DFT results

| Formula | Space group | Case | Method | EA [eV] |
|---|---|---|---|---|
| Li2O | P42/mnm | (001) surface, 18.4 Å film | HSE06 hybrid DFT | 1.35 |